PBE+D3 gives calcium carbonate (CaCO₃) in Pnma ((001) in-plane biaxial strain of +2.4%, no out-of-plane cell relaxation) a CBM effective mass of 1.40 m_0.

DFT-PBEsol gives Li2NbBiO6 in R-3 (+1.5% biaxial strain in the (0001) plane) a CBM effective mass of 0.73 m_0.

DFT-PBE gives ordered Mg₀.₇₅Zn₀.₂₅O in Pmmm a CBM effective mass of 0.30 m_0.

SCAN gives a 2D sheet of PbBi₂Se₄ (uniaxially strained in-plane by +2%, normal to a shortest lattice vector) a CBM effective mass of 0.12 m_0.

BLYP predicts that MnZn3SeTe3 in Amm2 has a CBM effective mass of 1.23 m_0.

DFT-PBE predicts that germanium(IV) nitride (Ge₃N₄) in Fd3̄m (lattice parameters set to Si₃N₄ values) has a CBM effective mass of 0.37 m_0.

DFT (r2SCAN) gives a sheet of GeSe a CBM effective mass of 0.18 m_0.

AM05 gives titanium orthosilicate (TiSiO₄) in P6₃mc a CBM effective mass of 2.67 m_0.

mBJ predicts that Sc₂AsPO₈ in I4̄m2 (under biaxial strain of -0.75% in the (001) plane) has a CBM effective mass of 0.89 m_0.

LAK gives La₂LuAlO₆ in C2/m (uniaxial strain ε = -3.6% along [010]) a CBM effective mass of 1.12 m_0.

RPBE gives ordered In₀.₅Ga₁.₅O₃ in Cm a CBM effective mass of 0.19 m_0.

PBE+D3(BJ) predicts that ordered Hf₀.₆Zr₀.₄S₂ in C2/m (uniaxial strain ε = +1% along [010]) (remark: doubtful) has a CBM effective mass of 0.58 m_0.